{"compound": "Y4Fe4Co12B3C", "space_group": "P-6m2", "method": "r2SCAN", "mean atomic volume [Å³/atom]": 12}